reactant complex of the gas-phase abstraction Ru(cymene)(tmm) + CH3 → Ru(cyclo[C(C(CH3)2)CHCHC(CH3)CHCH])(tmm) + CH4, doublet; cymene: p-cymene, tmm: trimethylenemethane
functional: ωB97X-D3(BJ)
distance between the C and H atoms whose bond is broken in the reaction: 1.10 Å
C-H MBO (bond broken on reaction): 0.92
d(C–H) for the bond formed by the reaction: 2.94 Å
carbon-hydrogen bond order from Mayer analysis for the bond that the reaction forms: 0.00

thermal ALD of Ir on Ir(111) using Ir(acac)3 and SiH4, doses: 10 Pa for 2 s then 100 Pa for 10 s, with 5 s purges, acac: acetylacetonate
functional: a mean-field microkinetic model on RPBE//rev-vdW-DF2 (worse than guessing on published processes)
remark: this model missed its lab check; the model has no sink for the precursor's carbon, so any that stays limits growth; no growth of Ir, with solid Si favoured; that may be false, as this functional puts deposition too far uphill
net growth per cycle of iridium at a deposition temperature of 300 °C: 0.00 atoms/nm²
net growth per cycle of iridium at a deposition temperature of 400 °C: 0.00 atoms/nm²

gas-phase dissociation MoO2Cl2(py) → MoOCl2(py) + O, py: pyridine
functional: r2SCAN-D4//ωB97X-D3(BJ)
remark: not checked against measurements; a ground state's spin is unsure
bond strength (BDE, 0 K): 5.86 eV

W–Cl bond scission of WCl* to W* + Cl* over the Si termination of tetragonal WSi2(112)
functional: harmonic transition-state theory on rev-vdW-DF2
remark: this method missed its lab check on barriers
decadic logarithm of the forward rate coefficient in s⁻¹ at 200 °C: -2.3
decadic logarithm of the forward rate coefficient in s⁻¹ at 300 °C: 0.3
decadic logarithm of the forward rate coefficient in s⁻¹ at 400 °C: 2.1
log₁₀(k_−1/s⁻¹), reverse step, per site with θ = 1 for each reacting adsorbate, T = 300 °C: 8.9

Si/Ti-terminated C54-TiSi2(131) with one Si atom 0.5 Å below the surface replaced by F, axes a < b < c
functional: BEEF-vdW on rescaled rev-vdW-DF2 geometries
remark: the same calculation in rev-vdW-DF2 missed its lab check on pure metals; metastable, as the impurity lies over 1 eV lower away from the site
substitution energy ΔE_sub (F source: HF gas minus 0.5 H2, Si sink: solid Si): 0.65 eV
E_segr from a like site at 4.6 Å depth to this site (negative if exothermic): -1.42 eV

organosilicate glass (SiCOH) with two methyl groups to three Si (modelled as Si27C18O45H54), reaction Si-CH3 + HF → Si-F + CH4 of one molecule with one Si-CH3 bond, at one 1.83 Å bond picked as typical, with the attacked Si bonded to 3 O and 1 C, and the leaving C to 3 H and 1 Si at angles of 108°, 111° and 113° to the bond
functional: r2SCAN+rVV10
remark: the glass is a bond-switching model
calculated Γ-point band gap of the cell before the molecule is introduced: 6.23 eV
calculated band gap E_g of the simulation cell (Γ point, pre-reactive complex): 6.28 eV
calculated supercell bandgap at the Γ point in the transition state: 6.17 eV
calculated HOMO–LUMO gap of the product cell at Γ: 6.22 eV

a-In–Ga–Zn–O with cation ratio In:Ga:Zn = 10:1:1, Ga atom (bonded to 4 O at 1.79 to 1.86 Å), defect-free, quenched sample 1
functional: r²SCAN
remark: such values missed their lab check; a learned potential made the glass
quadrupole interaction constant C_Q of the ⁷¹Ga nucleus: -18.5 MHz
EFG asymmetry parameter η: 0.52

4H-SiC, molybdenum incorporated on the carbon sublattice (MoC), on the 2b site with 4 Si neighbours at a mean 1.88 Å
functional: HSE
zero-phonon line for hole capture in charge state 0: 1.69 eV
lattice reorganization energy λ (h⁺ capture, initial q = 0): 0.30 eV
average phonon energy for hole capture in charge state 0: 75 meV
lower limit of the Huang-Rhys parameter for hole capture at q = 0: 4.0
classical activation barrier to radiationless hole capture at a centre of charge 0: 1.61 eV
luminescence band maximum for radiative capture of a hole by the defect with charge 0: 1.39 eV